DFT results

Formula	Symmetry	Theory	Result
hexagonal samarium gold germanide (SmAuGe)	P6₃mc	r2SCAN	absolute value of the nuclear quadrupole coupling constant of germanium 3.56 MHz; highest Ge NQR frequency 0.593 MHz
tetragonal Cl1 F2 Hg1 Rb1	P4/mmm	r2SCAN	absolute value of the nuclear quadrupole coupling constant of mercury 35.9 MHz; highest Hg NQR frequency 18.0 MHz